Calculated properties

orthorhombic CaIrCu (space group Imma) | r²SCAN | modulus of the iridium nuclear quadrupole coupling e²Qq/h: 402 MHz | highest zero-field quadrupole resonance frequency of the Ir nuclei: 201 MHz
orthorhombic TaNbPt2 (space group Cmmm) | r²SCAN | EFG Vzz (Ta): 4.24 ×10²¹ V/m² | (Vxx − Vyy)/Vzz at the Ta site: 0.79 | modulus of the tantalum nuclear quadrupole coupling e²Qq/h: 325 MHz | highest zero-field quadrupole resonance frequency of the Ta nuclei: 64.9 MHz | (Vxx − Vyy)/Vzz at the Nb site: 0.36
tetragonal Nb3Ru5B2 (space group P4/mbm), electrons | r²SCAN+SOC (remark: The undoped crystal's own electrons and holes change the coefficient by 10 μV/K or more up to 10²¹ per cm³ at 300 K, up to 10²¹ at 600 K and up to 10²¹ at 900 K, and the second set's often at heavier doping and lower temperature too. Those values, of which some even have their sign reversed, hang on the overlap, and on giving electrons and holes the same relaxation time. r2SCAN can close a real gap) | thermopower S with 1e+21 carriers/cm³ at 300 K: 4 μV/K
orthorhombic CuAuIn2S4 (space group Fmm2), S-site vacancy, 8c site (0, 0.25, 0.1) | DD-RSH-CAM | ε(2+/0) − Ev: 0.95 eV | Ec − ε(2+/0): 1.22 eV
Ba2MgBiSb (space group Cmc21) | r²SCAN+SOC (remark: The undoped crystal's own electrons and holes change the coefficient by 10 μV/K or more up to 10¹⁸ per cm³ at 900 K, and the second set's often at heavier doping and lower temperature too. Those values hang on the gap, and on giving electrons and holes the same relaxation time. r2SCAN usually makes a gap too narrow. HSE06 gives these bands a gap of 0.82 eV) | intrinsic Seebeck coefficient at 300 K: -116 μV/K
monoclinic Sr2NbN3 (space group C2/c), N-site vacancy, at (0.17, 0.34, 0.37), Wyckoff 8f, defect E_form minimized over allowed chemical potentials | r²SCAN with HSE06 band edges (remark: further charges may be stable) | defect formation energy at mid-gap: 0.16 eV
Nb2Fe3Ga (space group P63/mmc) | r²SCAN+SOC | orbital moment μL of Nb for spins parallel to the c axis: -0.002 μ_B | orbital moment μL of Fe for spins parallel to the c axis: 0.049 μ_B | iron orbital moment m_orb for S ∥ a: 0.052 μ_B
YSc2N3 (space group P-3m1), interstitial N, in the growth that favours it most | r²SCAN with HSE06 band edges (remark: further charges may be stable) | formation energy in the +3 charge state with the Fermi level at the valence band maximum: 3.15 eV
orthorhombic SrAu2Al (space group Pnma) | r²SCAN | modulus of the gold nuclear quadrupole coupling e²Qq/h: 375 MHz | highest zero-field quadrupole resonance frequency of the Au nuclei: 214 MHz
cubic RaHg4F12 (space group Im-3m) | r²SCAN | optical dielectric constant (real part, 633 nm): 0.25 | imaginary permittivity ε″ at 633 nm: 0.43
hexagonal Ti6AuBi2 (space group P-62m) | r²SCAN+SOC | gold orbital moment m_orb for S ∥ a: 0.006 μ_B
BaSr2CaAg (space group P4/mmm) | r²SCAN | modulus of the strontium nuclear quadrupole coupling e²Qq/h: 56.1 MHz | highest zero-field quadrupole resonance frequency of the Sr nuclei: 9.35 MHz | EFG Vzz (Ca): -3.68 ×10²¹ V/m² | (Vxx − Vyy)/Vzz at the Ca site: 0.00 | modulus of the calcium nuclear quadrupole coupling e²Qq/h: 3.63 MHz | highest zero-field quadrupole resonance frequency of the Ca nuclei: 0.778 MHz